Simulation summary

A V_Cl (q = 0) center (site 2 of 2) in KYIn2Cl6 (space group No. 146) (30-atom supercell, elemental reference states) was studied in PBEsol, where its energy of formation equals 3.7 eV.